Calculations on Cs2KNbTe4 [I-42m] with r²SCAN+rVV10 shifted to the HSE06 gap yield a theoretical optical absorption onset relative to Eg of 0.02 eV, a direct absorption edge (α = 10 μm⁻¹) of 2.27 eV, a coefficient of direct absorption for 589 nm light of 6.5 per μm and a theoretical maximum power conversion efficiency of a 0.5 μm thick solar cell from direct absorption of 25.9 %. Calculations on SrCuGa6 [P4/mmm] with r2SCAN meta-GGA yield a shortest Ga–Ga bond length of 2.48 angstrom, a minimum Cu–Ga interatomic distance of 2.55 angstrom and a minimum Sr–Ga interatomic distance of 3.34 angstrom.